How well do first-principles methods describe Sc2Pd (Fd-3m)?

Lattice constant a: calculated: r²SCAN 12.45 Å | expt.: 12.427 Å (Ti2Ni type)